{"compound": "Fr2LuAgI6", "space_group": "Fm-3m, no. 225", "method": "DFT (PBEsol)", "enthalpy of formation [eV per atom]": -1.4}